1. ω-Zr [P6/mmm]: r2SCAN −ΔE_rxn for H₂ uptake 1.95 eV per molecule, first-step H₂ uptake by mass 1.10 %
2. Al₂CoZr₆ [P6̄2m]: r2SCAN (remark: the crystal is unstable) −ΔE_rxn for H₂ uptake 1.97 eV per molecule